Computed values

TiSi2O6 glass, reaction Si-O + NH3 → Si-NH2 + H-O of one molecule with one Si-O bond, at one 1.64 Å bond picked for a low transition state, with the attacked Si bonded to 4 O, and the leaving O to 1 Si and 1 Ti at an angle of 140° to the bond, before the molecule comes
functional: r2SCAN+rVV10
remark: a learned potential made the glass
Bader charge of the attacked Si: 3.25 e
Bader charge of the leaving O: -1.39 e

first transition state in the aqueous cleavage of the Si-O bond of SiH3-OH by water, 3 further explicit waters, in pure water, associative path; at this point: Si-O forms and 2 H transfers
functional: ωB97M-V/SMD//B3LYP-D4
Si-O Wiberg bond order (bond to the leaving group): 0.49
intrinsic atomic orbital charge on the central Si: 1.02 e
intrinsic atomic orbital charge on the leaving O: -0.92 e
Si-O Wiberg bond order (forming bond): 0.47

the reaction SiHCl3* → SiHCl2* + Cl* on Ni-terminated δ-Ni2Si(100) (axes b < a < c) precovered with 2.9 CH2CHCH2 per nm², 1.05 nm² cell
functional: harmonic transition-state theory on RPBE//rev-vdW-DF2
remark: the layer rearranges into a higher form than its reference, and a lower one may exist; a pose with a barely broken bond is lower; an adsorbed state may be short-lived; the barrier may be too high, as the path starts above the reactants' lowest state; the reactant is unbound in this method, so this means little
log10 of the forward rate constant in s⁻¹ (200 °C): 8.2
log10 of the forward rate constant in s⁻¹ (300 °C): 9.0
log10 of the forward rate constant in s⁻¹ (400 °C): 9.5

Hf-site Al near the a-HfO2/a-InGaZn4O7 interface, distance to interface 1 = 1.0 Å, in a-HfO2, O coordination number 5
functional: HSE06
remark: one site in one model; involves a charge at which the stack's own anions bond to each other; not converged with the cell's size; this method missed its lab check; includes rebonding
mass-weighted displacement ΔQ between the charge states (+1/-1): 19.4 amu^½ Å

amorphous indium gallium zinc oxide with an atomic ratio of In:Ga:Zn = 1:3:2, O atom (neighbours Ga at 1.93 Å (which has 4 O), Zn at 2.02 Å (4 O), Zn at 2.02 Å (4 O), In at 2.11 Å (4 O); 3.98 Å from the defect) at an O vacancy (charge 0; the missing O was bonded to 1 In, 2 Ga and 1 Zn; nearest metals In at 1.6 Å, Ga at 2.0 Å, Zn at 2.1 Å, Ga at 2.2 Å and Zn at 3.6 Å)
functional: r2SCAN with half a core hole
remark: such values missed their lab check; a learned potential made the glass
shift of the onset of the O K-edge absorption (relative to the same atom without the defect): 0.25 eV
shift of the centroid of the O K-edge absorption (relative to the same atom without the defect): -0.08 eV

bare anatase TiO2(101), surface Ti atom (bonded to 5 O, and to I of the adsorbate; 0.8 Å below the adsorbate-free surface's top heavy atom; one of 3 alike) beside intact adsorbed HfI4, coverage 0.86 per nm²
functional: r2SCAN on r2SCAN+rVV10 geometries
Bader charge of Ti (ground state): 2.23 e
range of the initial-state Ti 2p3/2 shifts over the like atoms (highest less lowest): 0.23 eV

amorphous SiO2 with 4.1 OH per nm², band of the O-H stretch of hydrogen-bonded OH bonded to Si (the higher in wavenumber of 2 such; one mode per cell) at the reacting site before the step (O)2Hf(NEtMe)2* + H2O → (O)2Hf(NEtMe)(OH)* + HNEtMe (earlier: Hf(NEtMe)4 binds at O-H and loses NEtMe as HNEtMe, then the grafted group loses NEtMe as HNEtMe to another O-H), 1.5 nm² cell
functional: PBEsol
remark: such values missed their lab check in r2SCAN+rVV10; one small patch, and a learned potential made the glass
harmonic wavenumber: 3371 cm-1

wurtzite aluminum nitride, Zr_Al–S_N pair, charge +1, spin 1/2, about Cs symmetry, nucleus: Al with 4 N at 1.86 to 1.96 Å, 2.84 Å from the atom with the most spin
functional: PBEsol on HSE06 geometries
remark: the isotropic part lacks core polarization
isotropic ²⁷Al hyperfine coupling a: 25.1 MHz
axial ²⁷Al hyperfine coupling b (A∥ = a + 2b): 0.34 MHz

the reaction Mo(CH2CHCH2)Cp(CO)2* → Mo(CH2CHCH2)Cp(CO)* + CO* on Mo(110) precovered with 11.4 O per nm², 1.75 nm² cell
functional: rev-vdW-DF2
remark: this method missed its lab check on clean surfaces' barriers; the layer has a lower arrangement that the search missed; the layer rearranges into a higher form than its reference, and a lower one may exist; only an estimate, as no saddle converged
energy of the transition state relative to the gas-phase reactant: -0.45 eV
energy of the transition state less that on the clean surface, both relative to the gas: 4.34 eV

near-interfacial V_O defect with one N atom added, a-ZrO2 on a-SiO2, distance from interface 1 into the amorphous ZrO2: 1.2 Å
functional: HSE06
remark: one site in one model; the defect moves or rebonds away from this site; a lower structure may be missing; includes a wider rearrangement of the stack; an unsure charge correction; not checked against measurements
binding energy (positive if bound) relative to a free N atom (Fermi level at the VBM of amorphous ZrO2): 8.98 eV

amorphous Ga-Zn oxide (Ga:Zn = 5:1), Ga atom (bonded to 4 O at 1.80 to 1.88 Å) (the higher in coupling of 2 such), defect-free, quenched sample 7
functional: LAK on r2SCAN geometries
remark: such values missed their lab check; a learned potential made the glass
quadrupole coupling C_Q of ⁷¹Ga: 13.6 MHz

monoclinic ZrO2 (space group P21/c), Ga on Zr's site next to Nb on Zr's site, charge -1, spin 1/2, about C1 symmetry, nucleus: O with 1 Nb at 2.00 Å and 2 Zr at 2.10 to 2.14 Å, 2.0 Å from the atom with the most spin
functional: r2SCAN on HSE06 geometries
remark: in a test radical the isotropic part was over 25% off the all-electron value
isotropic ¹⁷O hyperfine coupling a: 0.91 MHz
axial ¹⁷O hyperfine coupling b (A∥ = a + 2b): -3.33 MHz

Ge(111), with one H on each top Ge atom, etch step (*Ge)SiH2F → *GeH + SiHF(g) (SiHF leaving), 1.25 nm² cell
functional: r2SCAN+rVV10
remark: this method missed its lab check on barriers; the products lie above the transition state; the saddle covers only part of the step
activation barrier: 1.95 eV
overall barrier (largest rise from any state to a later one, desorption included): 2.69 eV

an O vacancy near the interface of amorphous Al2O3 on SnO(001), 1.5 Å into the amorphous Al2O3 from interface 2, at a site bonded to 3 Al
functional: HSE06+D3(BJ)
remark: one site in one model; one charge is only metastable; this method missed its lab check
transition level above valence band of SnO (+1/0): -0.44 eV
transition level below conduction band of SnO (+1/0): 0.68 eV
transition level above valence band of amorphous Al2O3 (+1/0): 2.93 eV
transition level below conduction band of amorphous Al2O3 (+1/0): 2.51 eV

amorphous Ga-Zn oxide (Ga:Zn = 2:1), 14 O atoms (those within 4 Å of the defect) at an O vacancy holding one H (charge +1; as H on metal; the missing O was bonded to 2 Ga and 2 Zn; nearest metals Ga at 2.2 Å, Zn at 2.4 Å, Ga at 2.4 Å, Zn at 2.6 Å and Ga at 3.5 Å)
functional: r²SCAN
remark: not checked against measurements; a learned potential made the glass; without the cell's charged background, about 0.2 eV higher per unit of positive charge
mean initial-state O 1s binding-energy shift (relative to the same atoms without the defect): 0.12 eV

diamond cubic Si (space group Fd-3m), Se on Si's site next to Te on Si's site, charge +1, spin 1/2, about C3v symmetry, nucleus: Si with 4 Si at 2.36 Å, 5.81 Å from the atom with the most spin, mean of 6 alike
functional: PBEsol on HSE06 geometries
remark: probably depends on the cell's size; sensitive to the k-mesh
net spin on the atom (in its Voronoi cell): 0.006 electrons

reaction Ir(EtCp)(chd)* + H* → Ir(chd)* + EtCpH* on Ir(100), EtCpH: 1-ethylcyclopentadiene, chd: 1,3-cyclohexadiene
functional: rev-vdW-DF2
remark: this method missed its lab check; an adsorbed state has a lower form, perhaps behind a barrier; only an estimate, as no saddle converged
activation barrier from the separately adsorbed reactants: 0.13 eV

Ni(PF3)4* → Ni(PF3)3* + PF3* on CH3-precovered (2.4 nm⁻²) Al/Ni-terminated NiAl(110), slab cell with a surface area of 1.64 nm²
functional: optB88-vdW//rev-vdW-DF2
remark: the same calculation in rev-vdW-DF2 missed its lab check on clean surfaces' barriers
activation barrier from the adsorbed reactant: 1.14 eV
energy of the transition state relative to the gas-phase reactant: 0.47 eV
energy of the transition state less that on the clean surface, both relative to the gas: -0.10 eV

zincite (zinc oxide), substitutional vanadium on the Zn site, charge +1, spin 1, about C3v symmetry, nucleus: V with 4 O at 1.91 to 1.92 Å, part of the defect and with the most spin
functional: HSE06
net spin on the atom (in its Voronoi cell): 1.848 electrons
net s spin on the atom (in its PAW sphere): 0.012 electrons
net p spin on the atom (in its PAW sphere): 0.009 electrons
net d spin on the atom (in its PAW sphere): 1.820 electrons

α-Al2O3 (space group R-3c), Si on Al's site next to interstitial O, charge 0, spin 1/2, about C1 symmetry, nucleus: Al with 6 O at 1.83 to 2.03 Å, 1.85 Å from the atom with the most spin
functional: r2SCAN on HSE06 geometries
remark: this charge is never the stable one
quadrupole coupling eQVzz/h of ²⁷Al: 9.28 MHz
net spin on the atom (in its Voronoi cell): -0.006 electrons

wurtzite GaN (space group P63mc), Al on Ga's site next to F on N's site, charge +1, spin 1/2, about Cs symmetry, nucleus: Ga with 3 N at 1.89 to 1.91 Å, 3.4 Å from the atom with the most spin, mean of 2 alike
functional: r2SCAN on HSE06 geometries
remark: this charge is never the stable one; the isotropic part lacks core polarization; in a test radical the isotropic part was over 25% off the all-electron value
isotropic ⁶⁹Ga hyperfine coupling a: 123 MHz
axial ⁶⁹Ga hyperfine coupling b (A∥ = a + 2b): 13.2 MHz

an O vacancy near the interface of SiO2 on Si0.75Ge0.25(001) strained to Si, 0.9 Å into the Si0.75Ge0.25 from interface 1, total charge 0, reaction: among the atoms of Si-Si + NH3, a step that breaks N-H and forms Si-H
functional: RPBE + transition-state theory with a kT/h prefactor
remark: one path at one site in one model; a more direct path may be much lower; not checked against measurements
log10 of the zero-point-corrected forward rate per second (at 125 °C): 6.8
log10 of the zero-point-corrected forward rate per second (at 400 °C): 9.5
log10 of the zero-point-corrected reverse rate per second (at 125 °C): 4.3
log10 of the zero-point-corrected reverse rate per second (at 400 °C): 8.0

clean (100) surface of TiN, C atom (bonded to N and 4 Ti of the surface) of reacted CF (split into C (on N and Ti) and F (on Ti)), adsorbed at an areal density of 0.86/nm²
functional: PBEsol ΔSCF on r2SCAN+rVV10 geometries
remark: not checked against measurements; other products may be lower
core-level C 1s binding-energy shift (relative to C bonded to 4 H in gaseous CH4, after adding the adsorbate-free surface's work function): -4.40 eV

transition state for diffusion of O into the N-terminated ε-TaN(10-11) surface, θ_O = 1.2 atoms/nm², between the lowest surface minimum and the lowest subsurface minimum at depth ≤ 2.15 Å
functional: rev-vdW-DF2
vibrational frequency of O in the fixed host (lower of two modes across the path): 655 cm⁻¹
vibrational frequency of O in the fixed host (higher of two modes across the path): 802 cm⁻¹